Simulation summary

compound  space group  functional  permittivity at 633 nm (ε1)  permittivity at 633 nm (ε2)
BaLa₂Ni₄Ga₂  C2/m  r2SCAN  -0.83  18